Computed values

| Compound | System | Theory | Remark | Result |
|---|---|---|---|---|
| amorphous indium zinc oxide with an atomic In:Zn ratio of 1:2 | O atom (bonded to 1 In and 3 Zn at 2.01 to 2.21 Å), defect-free, quenched sample 7 | r2SCAN meta-GGA | such values missed their lab check; a learned potential made the glass | ¹⁷O quadrupole coupling constant (C_Q) 3.24 MHz; electric field gradient asymmetry parameter 0.55 |
| In-Ga-Zn oxide (amorphous, 10:1:1 metal atomic ratio) | O atom (bonded to 3 In and 1 Zn; 3.27 Å from the defect) at interstitial H (charge +1; as a hydroxyl; nearest metals Zn at 2.5 Å, In at 2.8 Å, In at 2.9 Å, In at 2.9 Å and In at 3.0 Å) | r2SCAN meta-GGA | such values missed their lab check; a learned potential made the glass | ¹⁷O quadrupole coupling constant (C_Q) 1.79 MHz; electric field gradient asymmetry parameter 0.31 |
| amorphous indium gallium oxide with an atomic In:Ga ratio of 3:1 | O atom (bonded to 2 In and 1 Ga; 3.57 Å from the defect) at an O vacancy (charge +2; the missing O was bonded to 3 In and 1 Ga; nearest metals In at 1.9 Å, In at 2.2 Å, Ga at 2.4 Å, In at 2.6 Å and In at 3.3 Å) | r2SCAN meta-GGA | such values missed their lab check; a learned potential made the glass | ¹⁷O quadrupole coupling constant (C_Q) 3.98 MHz; electric field gradient asymmetry parameter 0.23 |
| Ga2O3 (amorphous) | O atom (bonded to 3 Ga; 3.85 Å from the defect) at interstitial H (charge +1; as a hydroxyl; nearest metals Ga at 2.4 Å, Ga at 2.4 Å, Ga at 2.6 Å, Ga at 2.7 Å and Ga at 3.4 Å) | HSE06 on r²SCAN geometries | such values missed their lab check; a learned potential made the glass | ¹⁷O quadrupole coupling constant (C_Q) 5.57 MHz |
| amorphous Ga-Zn oxide (Ga:Zn = 1:1) | O atom (bonded to 1 Ga and 2 Zn; to 2 Ga and 1 Zn without the defect; 3.01 Å from the defect) at interstitial H (charge -1; as a hydroxyl; nearest metals Zn at 2.4 Å, Zn at 2.4 Å, Zn at 2.5 Å, Zn at 2.6 Å and Ga at 2.7 Å) | LAK on r²SCAN geometries | such values missed their lab check; a learned potential made the glass; metals trap two of the electrons; includes a lasting rearrangement of the glass | ¹⁷O quadrupole coupling constant (C_Q) -2.88 MHz |
| In-Ga-Zn oxide (amorphous, 1:4:1 metal atomic ratio) | O atom (neighbours Zn at 1.93 Å (which has 5 O), Zn at 1.95 Å (4 O), Ga at 2.05 Å (5 O), In at 2.47 Å (4 O); 3.47 Å from the defect) at an O vacancy (charge 0; the missing O was bonded to 1 In, 1 Ga and 1 Zn; nearest metals Ga at 1.5 Å, In at 1.8 Å, Zn at 2.5 Å, Ga at 3.3 Å and Ga at 3.5 Å) | HSE06 on r²SCAN geometries | such values missed their lab check; a learned potential made the glass | ¹⁷O quadrupole coupling constant (C_Q) -2.57 MHz; electric field gradient asymmetry parameter 0.84 |
| In-Ga-Zn oxide (amorphous, 3:2:1 metal atomic ratio) | O atom (bonded to 3 Ga; to 1 In and 2 Ga without the defect; 1.60 Å from the defect) at interstitial H (charge -1; as a hydroxyl; nearest metals Ga at 2.4 Å, In at 2.7 Å, Ga at 2.8 Å, Ga at 3.0 Å and Ga at 3.0 Å) | HSE06 on r²SCAN geometries | such values missed their lab check; a learned potential made the glass; metals trap two of the electrons, and in HSE06 such forms are almost never as stable as charge +1 | ¹⁷O quadrupole coupling constant (C_Q) -3.24 MHz |
| amorphous gallium zinc oxide with an atomic Ga:Zn ratio of 2:1 | O atom (bonded to 2 Ga and 1 Zn; 3.20 Å from the defect) (the higher in coupling of 2 such) at an O vacancy (charge +2; the missing O was bonded to 3 Ga; nearest metals Ga at 1.9 Å, Ga at 1.9 Å, Ga at 2.1 Å, Ga at 3.2 Å and Zn at 3.5 Å) | LAK on r²SCAN geometries | such values missed their lab check; a learned potential made the glass; includes a lasting rearrangement of the glass | ¹⁷O quadrupole coupling constant (C_Q) 4.99 MHz |
| amorphous indium gallium oxide with an atomic In:Ga ratio of 2:1 | O atom (bonded to 3 In and 1 Ga; 3.95 Å from the defect) at interstitial H (charge -1; as a hydroxyl; nearest metals Ga at 2.4 Å, In at 2.5 Å, In at 2.7 Å, In at 2.9 Å and In at 3.0 Å) | HSE06 on r²SCAN geometries | such values missed their lab check; a learned potential made the glass; the structure isn't a minimum in HSE06; it may ionize in a larger cell; metals trap two of the electrons, and in HSE06 such forms are almost never as stable as charge +1 | ¹⁷O quadrupole coupling constant (C_Q) -2.30 MHz |
| In-Ga-Zn oxide (amorphous, 1:2:1 metal atomic ratio) | O atom (bonded to 2 In and 1 Ga; 2.91 Å from the defect) at an O vacancy (charge 0; the missing O was bonded to 1 In and 2 Ga; nearest metals Ga at 1.4 Å, Ga at 1.5 Å, In at 3.3 Å, In at 3.4 Å and Ga at 3.5 Å) | r2SCAN meta-GGA | such values missed their lab check; a learned potential made the glass; includes a lasting rearrangement of the glass | ¹⁷O quadrupole coupling constant (C_Q) 5.94 MHz; electric field gradient asymmetry parameter 0.86 |
| In2O3 (amorphous) | O atom (bonded to 3 In; 3.70 Å from the defect) at interstitial H (charge +1; as a hydroxyl; nearest metals In at 2.6 Å, In at 2.6 Å, In at 2.6 Å, In at 2.7 Å and In at 2.8 Å) | HSE06 on r²SCAN geometries | such values missed their lab check; a learned potential made the glass | ¹⁷O quadrupole coupling constant (C_Q) 4.98 MHz |
| amorphous In-Ga-Zn oxide (In:Ga:Zn = 1:1:4) | O atom (bonded to 4 Zn; 3.26 Å from the defect) at an O vacancy with one H 2.9 Å away (charge -1; as H on metal; the missing O was bonded to 4 Zn; the metals nearest to the vacant site are Zn at 1.1 Å, Zn at 1.6 Å, Zn at 2.2 Å, Zn at 3.2 Å and Zn at 3.3 Å) | r2SCAN meta-GGA | such values missed their lab check; a learned potential made the glass; metals trap two of the electrons, and in HSE06 such forms are almost never as stable as charge +1; includes a lasting rearrangement of the glass | ¹⁷O quadrupole coupling constant (C_Q) -2.16 MHz; electric field gradient asymmetry parameter 0.34 |
| amorphous In-Ga-Zn oxide (In:Ga:Zn = 2:1:3) | O atom (bonded to 2 In and 1 Ga; 2.82 Å from the defect) at an O vacancy holding two H (charge 0; as two H on metals; the missing O was bonded to 2 In and 2 Zn; nearest metals In at 2.2 Å, In at 2.2 Å, Zn at 2.4 Å, Zn at 3.1 Å and Zn at 3.1 Å) | HSE06 on r²SCAN geometries | such values missed their lab check; a learned potential made the glass | ¹⁷O quadrupole coupling constant (C_Q) 3.99 MHz |
| amorphous gallium zinc oxide with an atomic Ga:Zn ratio of 5:1 | O atom (bonded to 3 Ga; 2.83 Å from the defect) at an O vacancy holding one H (charge +1; as H on metal; the missing O was bonded to 3 Ga; nearest metals Ga at 1.8 Å, Ga at 2.3 Å, Ga at 3.1 Å, Zn at 3.1 Å and Ga at 3.5 Å) | LAK on r²SCAN geometries | such values missed their lab check; a learned potential made the glass | ¹⁷O quadrupole coupling constant (C_Q) 5.48 MHz |
| In-Ga-Zn oxide (amorphous, 2:3:1 metal atomic ratio) | O atom (bonded to 1 In, 1 Ga and 1 Zn; 3.26 Å from the defect) at interstitial H (charge +1; as a hydroxyl; nearest metals Ga at 2.5 Å, In at 2.7 Å, In at 2.9 Å, Zn at 3.1 Å and Ga at 3.1 Å) | HSE06 on r²SCAN geometries | such values missed their lab check; a learned potential made the glass | ¹⁷O quadrupole coupling constant (C_Q) 4.68 MHz |
| amorphous indium gallium oxide with an atomic In:Ga ratio of 1:2 | O atom (bonded to 1 In and 2 Ga at 1.85 to 2.06 Å), defect-free, quenched sample 3 | r2SCAN meta-GGA | such values missed their lab check; a learned potential made the glass | ¹⁷O quadrupole coupling constant (C_Q) 5.30 MHz; electric field gradient asymmetry parameter 0.17 |
| amorphous indium zinc oxide with an atomic In:Zn ratio of 2:1 | O atom (bonded to 4 In; 2.89 Å from the defect) at an O vacancy holding one H (charge +1; as H on metal; the missing O was bonded to 1 In and 2 Zn; nearest metals Zn at 1.9 Å, In at 1.9 Å, Zn at 2.4 Å, In at 3.4 Å and In at 3.5 Å) | LAK on r²SCAN geometries | such values missed their lab check; a learned potential made the glass | ¹⁷O quadrupole coupling constant (C_Q) 1.00 MHz |
| InGaZnO4 (amorphous) | O atom (bonded to 2 In and 1 Ga; 3.02 Å from the defect) at an O vacancy holding one H (charge -1; as H on metal; the missing O was bonded to 3 In; nearest metals In at 1.7 Å, In at 1.8 Å, In at 2.2 Å, Zn at 3.1 Å and In at 3.2 Å) | LAK on r²SCAN geometries | such values missed their lab check; a learned potential made the glass; it may ionize in a larger cell; metals trap two of the electrons, and in HSE06 such forms are almost never as stable as charge +1 | ¹⁷O quadrupole coupling constant (C_Q) 4.33 MHz |
| amorphous indium gallium oxide with an atomic In:Ga ratio of 1:5 | O atom (bonded to 1 In and 2 Ga at 1.82 to 2.14 Å) (the higher in coupling of 2 such), defect-free, quenched sample 4 | HSE06 on r²SCAN geometries | such values missed their lab check; a learned potential made the glass | ¹⁷O quadrupole coupling constant (C_Q) 6.42 MHz |
| In-Ga-Zn oxide (amorphous, 4:1:1 metal atomic ratio) | O atom (bonded to 3 In; 2.78 Å from the defect) at an O vacancy holding one H (charge +1; as H on metal; the missing O was bonded to 3 In; nearest metals In at 2.1 Å, In at 2.2 Å, In at 2.9 Å, In at 3.7 Å and In at 3.7 Å) | r2SCAN meta-GGA | such values missed their lab check; a learned potential made the glass | ¹⁷O quadrupole coupling constant (C_Q) 4.65 MHz; electric field gradient asymmetry parameter 0.72 |
| In-Ga-Zn oxide (amorphous, 1:3:6 metal atomic ratio) | O atom (bonded to 4 Zn; 2.85 Å from the defect) at interstitial H (charge -1; as H on metal; nearest metals Zn at 1.6 Å, Zn at 1.9 Å, Zn at 2.7 Å, Ga at 2.9 Å and Zn at 3.3 Å) | r2SCAN meta-GGA | such values missed their lab check; a learned potential made the glass; usually not the lowest form at this charge; includes a lasting rearrangement of the glass | ¹⁷O quadrupole coupling constant (C_Q) 2.90 MHz; electric field gradient asymmetry parameter 0.49 |
| In-Ga-Zn oxide (amorphous, 3:1:1 metal atomic ratio) | O atom (bonded to 2 In and 1 Ga at 1.85 to 2.21 Å), defect-free, quenched sample 7 | HSE06 on r²SCAN geometries | such values missed their lab check; a learned potential made the glass | ¹⁷O quadrupole coupling constant (C_Q) 4.39 MHz |
| amorphous indium gallium oxide with an atomic In:Ga ratio of 1:1 | O atom (bonded to 3 In; 3.33 Å from the defect) at an O vacancy (charge 0; the missing O was bonded to 3 In and 1 Ga; nearest metals In at 1.7 Å, Ga at 1.8 Å, In at 2.2 Å, In at 2.6 Å and Ga at 3.0 Å) | LAK on r²SCAN geometries | such values missed their lab check; a learned potential made the glass | ¹⁷O quadrupole coupling constant (C_Q) 4.73 MHz |
| amorphous In-Ga-Zn oxide (In:Ga:Zn = 2:1:2) | O atom (bonded to 2 In and 1 Ga; 3.34 Å from the defect) at an O vacancy holding two H (charge 0; as two H on metals; the missing O was bonded to 3 In and 1 Zn; nearest metals In at 2.0 Å, Zn at 2.1 Å, In at 2.2 Å, In at 2.3 Å and Zn at 3.6 Å) | HSE06 on r²SCAN geometries | such values missed their lab check; a learned potential made the glass | ¹⁷O quadrupole coupling constant (C_Q) 5.43 MHz |